Simulation summary

OH⁻-induced splitting of the Si–Si linkage in SiH2(OH)-SiH3 (a molecular model of silicon) in water with N(CH3)4⁺ present, reactants plus 3 explicit H2O, preformed etchant complex conc. 1 M, associative mechanism / PBE0-D3(BJ)/SMD//B3LYP-D4 (remark: this method missed its lab check; the change with temperature is unreliable) / decadic logarithm of the Eyring–Polanyi rate per bond in s⁻¹ at 80 °C with the pre-formed etchant complex at 1 mol dm⁻³ 4.0
a Ge dangling bond (backed by three Ge) near the interface of GeO2 on Ge(111), 1.0 Å into the Ge from interface 1, total charge 0, reaction: Ge• + H2 → Ge-H + H / HISS (remark: one path at one site in one model; may include a change elsewhere in the stack; not checked against measurements) / reaction energy from isolated reactants to isolated products 1.37 eV
reaction Co(CH3CH(CH2)CH3)(tmeda)Cl* → Co(CH3C(CH2)CH3)(tmeda)Cl* + H* on Al/Co-terminated CoAl(110), tmeda: tetramethylethylenediamine / rev-vdW-DF2 (remark: this method puts whole depositions too far uphill; a bond is so stretched that an adsorbate may be little more than its pieces) / reaction energy with each species adsorbed separately -0.21 eV
amorphous In-Ga oxide (In:Ga = 1:1), Ga atom (with a share of the trapped electrons; neighbours O at 1.89, 1.89, 2.02 and 2.16 Å; nearest metal In at 2.72 Å; 1.71 Å from the defect) at an O vacancy holding one H (charge -1; as H on metal; the missing O was bonded to 1 In and 3 Ga; nearest metals In at 1.5 Å, Ga at 1.7 Å, Ga at 2.1 Å, Ga at 2.7 Å and Ga at 3.0 Å) / r2SCAN meta-GGA (remark: a learned potential made the glass; metals trap two of the electrons, and in HSE06 such forms are almost never as stable as charge +1; includes a lasting rearrangement of the glass) / increase in s-electron count within the atomic sphere relative to the same atom without the defect 0.07
α-quartz GeO2 (P3_121, trigonal), P at the Ge position neighboring Hf at the Ge position, charge +1, C1 symmetry, local vibrational mode: the 6th highest of 9, in a phonon gap / r2SCAN meta-GGA / fraction of the mode's kinetic energy on a nearby Ge atom (smaller contribution of 2 such atoms) 0.04 / tilt of the defect P atom's oscillation direction away from the c-axis 8 degrees
Cu (Fm-3m, cubic), (100) cleavage with Si replacing Cu atoms at the fracture plane, Γ_Si = 3.92 nm⁻² (1 per 4 primitive 2D cells), cell charge q = 0, cleaved between atomic planes spaced by 1.79 Å / r2SCAN meta-GGA / normal traction Tn at rigid opening δ = 2.2 Å 4.31 GPa
the gas-phase reaction SiH3Ph → SiH3 + Ph / a collision-limit estimate on r²SCAN-D4//PBE0-D3(BJ) (remark: not checked against measurements) / upper limit of log10 k∞ (k∞ in s⁻¹) at 200 °C -22.8 / upper limit of log10 k∞ (k∞ in s⁻¹) at 300 °C -15.6 / upper limit of log10 k∞ (k∞ in s⁻¹) at 400 °C -10.6
Au_6 on β-Si3N4(10-10) (4.5 NH2 nm⁻² and 4.5 NH nm⁻²), most stable of the structures adsorbed flat / r²SCAN+rVV10 / smallest Au-Au separation within the cluster 2.52 Å / distance to the nearest surface N atom 2.11 Å / qB(cluster) -0.51 e / cluster net spin magnetic moment from Hirshfeld analysis 0.0 Bohr magnetons / metal–support adhesion energy of the whole cluster, with the free cluster held in its adsorbed shape (positive if bound) 6.12 eV
Al-Ir compound Al3Ir (P6_3/mmc, hexagonal), unsupported Ø 0.82 nm nanowire with [0001] axial orientation, made, 27-atom Al20Ir7 repeat unit, axial transport at 300 K / RPBE on rescaled r²SCAN geometries (remark: not checked against measurements; partly reconstructed from the ideal cut) / ballistic conductance Gb 2.26 G₀ / specific ballistic conductance Gb/A 0.321 ×10¹⁵ S/m² / Sharvin conductance per unit area relative to the bulk value 0.853 / (σ/τ)/(σ/τ)_bulk at equal constant τ 0.657
O on C's site near the interface of SiO2 on the polar faces of 4H-SiC, 6.2 Å into the 4H-SiC from interface 2, the C face, (000-1), of 4H-SiC against SiO2, at a site bonded to 4 Si / HSE06 hybrid DFT (remark: one site in one model; this method missed its lab check) / 29Si isotropic hyperfine interaction at the main spin-bearing atom, charge state +1 -326.4 MHz
hydroxylated α-Al2O3(0001) surface with 15.3 bridging OH groups per nm², band of the antisymmetric C-H stretch of CH3 bonded to C (mixed with the C-H stretch of CH2 bonded to two C; 2 modes per cell) at the reacting site after the step O-H* + Si(nPr)Cl3 → O-Si(nPr)Cl2* + HCl, cell area 1.4 nm² / r²SCAN+rVV10 (remark: not checked against measurements; the product may have lower forms) / IR band intensity per simulation cell (electric field along the surface normal) 11 km/mol
the gas-phase dissociation TaCl4(NiPr2)⁻ → TaCl4⁻ + NiPr2 / ωB97M-V//ωB97X-D3(BJ) (remark: not checked against measurements; a ground state's spin is unsure) / dissociation energy at 0 K 3.35 eV
amorphous HfO2 on amorphous Al2O3, O atom (bonded to 2 Al at 1.70 to 1.76 Å with an angle of 145°; 4.4 Å from the defect's centre; 5.5 Å into the amorphous Al2O3 from the other interface) at an O vacancy (charge 0; 4.2 Å into the amorphous Al2O3 from the interface) in a stack / PBEsol ΔSCF on HSE06 geometries (remark: atoms' shifts narrowly missed their lab check; one small model of the interface) / screening contribution to the O 1s binding-energy shift with respect to the average inside the a-Al2O3 without the defect 0.02 eV
fluorinated m-HfO2(-111) at a coverage of 18.3 F atoms nm⁻², surface Hf atom (bonded to 3 O and 4 F, and to N of the adsorbate; 1.8 Å below the adsorbate-free surface's top heavy atom) beside intact adsorbed NMe3, adsorption density 0.76 nm⁻² / r²SCAN on r²SCAN+rVV10 geometries (remark: the surface is metastable, as it has a lower form; a bond of the surface opens) / atoms-in-molecules (AIM) charge on Hf in the ground state 2.71 e / q_Bader(Hf) with the core hole (hole charge included) 2.83 e
calcium and tantalum co-doped o-Hf0.5Zr0.5O2 (Pbcn), dopant contents 3.12% Ca and 6.25% Ta of cation sites, cell and ions relaxed to zero stress, single Zr15Hf14Ta2CaO64 SQS cell / r²SCAN+rVV10 / effective coordination number of Ca 5.9 / d_mean(Ca), bond length 2.257 Å / effective coordination number of O 2.8 / d_mean(O), bond length 2.081 Å
H loss from adsorbed Si3H8 to give SiH3SiHSiH3* and H* on the Ni/Si termination of NiSi(111) after preadsorption of 2.6 PF3/nm², surface cell area 1.16 nm² / harmonic transition-state theory on r²SCAN+rVV10//rev-vdW-DF2 (remark: the same calculation in rev-vdW-DF2 missed its lab check on clean surfaces' barriers; an adsorbed state may be short-lived) / log10(k1/s⁻¹), forward step, T = 200 °C 11.9 / log10(k1/s⁻¹), forward step, T = 300 °C 12.0 / log10(k1/s⁻¹), forward step, T = 400 °C 12.1
Sb2Te3, Te primary knock-on atom (PKA), tetradymite structure, PKA bonded to 6 Sb, 140-atom supercell at 0 K, r2SCAN+rVV10 lattice constants, recoil direction [-0.35 1 -0.65 0.03], 36° off the nearest bond direction, impact parameter 0.9 Å to the Te atom 4.2 Å ahead, single trajectory at a PKA energy of 10.9 eV / r²SCAN molecular dynamics / t(E_pot,max) 257.8 fs / distance of the primary knock-on atom (PKA) from its initial position when the potential energy is highest 1.64 Å / d_min(Sb–Sb) reached in the cell 3.62 Å / Sb–Te distance of closest approach in the simulation cell 2.32 Å / d_min(Te–Te) reached in the cell 2.46 Å
perovskite-type SrTiO3/SrHfO3 superlattice with (110) interfaces, superlattice of 1 and 3 alternating cation planes, stress-free, P21, pseudocubic a ≤ b, clamped single domain at 0 K / DFT (PBEsol) (remark: not checked against measurements; the cell is polar, so this may be a frozen ferroelectric's response; omits the quantum motion that keeps real SrTiO3 non-polar) / directionally averaged static relative permittivity εr 35.1 / out-of-plane static dielectric constant 40.7 / a-axis static dielectric constant 38.2 / static relative permittivity along the b axis 38.4 / zero-frequency relative permittivity for E ∥ c 28.8
Ga-Zn-O in the amorphous phase (Ga:Zn at. ratio 1:1), O atom (bonded to 2 Ga and 1 Zn; 3.48 Å from the defect) at interstitial H (charge -1; as a hydroxyl; nearest metals Ga at 2.3 Å, Zn at 2.4 Å, Zn at 2.6 Å, Zn at 2.7 Å and Zn at 2.9 Å) / HSE06 on r²SCAN geometries (remark: such values missed their lab check; a learned potential made the glass; metals trap two of the electrons) / ¹⁷O C_Q 5.37 MHz
a Si vacancy near the interface of HfSiO4 on Si(001), 3.1 Å into the Si from interface 1, the upper (001) face of Si against HfSiO4 / r2SCAN meta-GGA (remark: one site in one model; shallow levels aren't counted; includes a wider rearrangement of the stack; the defect moves or rebonds away from this site) / Fermi-level-independent charge state within the band gap of Si 0.00 e
zinc-blende ZnSe (F-43m), Ba on Zn's site, with the pure elements as reservoirs / r²SCAN with HSE06 band edges (remark: not converged with the cell's size; not checked against measurements) / defect formation energy E^f for a mid-gap Fermi level -0.69 eV / lowest-formation-energy charge state at midgap 0.00 e
an As vacancy with added 2 H near the interface of Al2O3 on Ga-terminated GaAs(001), 1.7 Å into the GaAs from interface 1, the upper cation-terminated (001) face of GaAs against Al2O3 / HSE06 hybrid DFT (remark: one site in one model; includes a wider rearrangement of the stack; not checked against measurements) / binding energy of 2 H relative to free atoms (positive = bound), in charge state -1 before and after 6.20 eV
Si3N4 on polar GaN surfaces, Si atom (bonded to 3 N at 1.75 to 1.85 Å and 2 Si at 2.28 to 2.47 Å; 1.3 Å from the defect's centre; 4.7 Å into the amorphous Si3N4 from the interface at the N face (000-1) of GaN) at an N vacancy (charge -1; 5.3 Å into the amorphous Si3N4 from the interface at the N face (000-1) of GaN) in a stack / r²SCAN ΔSCF on HSE06 geometries (remark: atoms' shifts narrowly missed their lab check; one small model of the interface; the frozen core made Si's shifts 12% too large in test molecules) / Si 2p BE shift vs. the same atom without the defect -1.69 eV
nitrogen on the oxygen site near the interface of a-SiO2 on a-InGaZnO4, 1.3 Å into the amorphous InGaZnO4 from interface 1, at a site bonded to 1 Ga + 2 In, Fermi level at the VBM of amorphous InGaZnO4, against N2 molecules and O2 molecules / r2SCAN meta-GGA (remark: one site in one model; includes a wider rearrangement of the stack; a lower state of another sort isn't counted; not converged with the cell's size; an unsure charge correction; not checked against measurements) / E_form(q = +5) -0.20 eV
amorphous Ga-Zn oxide (Ga:Zn = 5:1), O atom (bonded to 2 Ga and 1 Zn at 1.82 to 1.95 Å) (the lower in coupling of 2 such), defect-free, quenched sample 8 / HSE06 on r²SCAN geometries (remark: such values missed their lab check; a learned potential made the glass) / ¹⁷O C_Q 5.45 MHz
gaseous MgCl(NHtBu), name: (tert-butylamido)chloromagnesium / binary-encounter-Bethe (BEB) theory on G0W0 levels//ωB97X-D3(BJ) (remark: not checked against measurements) / electron-impact ionization rate constant (Maxwellian EEDF, Te = 2 eV) 6.1e-16 m³/s / electron-impact ionization rate constant (Maxwellian EEDF, Te = 3 eV) 4.6e-15 m³/s / electron-impact ionization rate constant (Maxwellian EEDF, Te = 5 eV) 2.9e-14 m³/s / electron-impact ionization rate constant (Maxwellian EEDF, Te = 10 eV) 1.5e-13 m³/s
Ta4N3 (tantalum nitride) (I4/mmm, tetragonal), interstitial Be diffusion, defect rock salt, vacancies ordered / RPBE on r²SCAN geometries (remark: not checked against measurements; a lower path may be missing) / activation energy for migration within the (001) plane 4.15 eV / upper bound on the migration barrier for three-dimensional diffusion 4.52 eV / formation energy of the highest transition state for Be migration, referenced to bulk Be 5.44 eV
Ti substituting for Al at the coincidence interface of NiAl(110) with Ta-terminated WC-type TaN(0001), one solute atom per 1.51 nm², matched at 13:20 surface cells, rotated by 16.1°, TaN strained by 1.5% and -0.6% / DFT (PBEsol) (remark: the same calculation in r2SCAN missed its lab check; an idealized interface, with no sites tried inside the TaN; the conductor would break within itself first) / free-surface minus interface segregation energy per solute atom (Rice-Wang, negative = embrittling), with the solute on the NiAl fracture surface -0.06 eV
zinc-blende GaAs, interstitial Be diffusion, path: the lowest for long-range travel, charge +2 / r2SCAN meta-GGA (remark: this method missed its lab check) / migration barrier at a hydrostatic volumetric strain of -1.5% 0.732 eV / migration barrier at a hydrostatic volumetric strain of +1.5% 0.742 eV / lowest migration barrier over all orientations under -2% biaxial strain in the (001) plane 0.709 eV / activation energy for migration in the most favorable orientation, uniaxially stressed along [110] to -1% strain 0.720 eV / activation energy for migration in the most favorable orientation, uniaxially stressed along [110] to +1% strain 0.717 eV
Si2CN4 (Aea2, orthorhombic), Rh at the C position, atoms exchanged with reservoirs of the pure elements / HSE06 hybrid DFT (remark: a hybrid suits this metal reservoir poorly; not checked against measurements) / defect formation energy E^f for a mid-gap Fermi level 5.45 eV / lowest-formation-energy charge state at midgap 0.00 e / defect formation energy ΔHD,q (q = +1, EF = EV) 3.78 eV / defect formation energy ΔHD,q (q = 0, EF = EV) 5.45 eV / defect formation energy ΔHD,q (q = -1, EF = EV) 8.35 eV / defect formation energy ΔHD,q (q = -2, EF = EV) 12.23 eV
(2×2)-O/Ru(0001) (0.25 ML, hcp hollow), C atom (in a molecule with no bond to the surface; bonded to 3 H and C) of intact adsorbed SiMe3(OEt), adsorption density 0.99 nm⁻² / r²SCAN+rVV10 / shortest C-H bond distance 1.09 Å / d_max(C–H) 1.11 Å / r(C-C) 1.51 Å / height above the topmost non-hydrogen atom of the adsorbate-free surface 2.0 Å
Ge-Se bond breaking by H2O in the water-solvated GeH2(OH)-SeGeH3 cluster model of GeSe, direct reaction in pure water with 3 more waters included explicitly, no intermediate adduct / ωB97M-V/SMD//B3LYP-D4 (remark: this method missed its lab check; the change with temperature is unreliable) / activation free energy at 80 °C (largest rise from the reactants or any earlier minimum) 84.0 kJ/mol / per-bond log10 TST rate (rate in s⁻¹) in water alone at T = 80 °C 0.4 / activation free energy at 160 °C (largest rise from the reactants or any earlier minimum) 98.4 kJ/mol / per-bond log10 TST rate (rate in s⁻¹) in water alone at T = 160 °C 1.1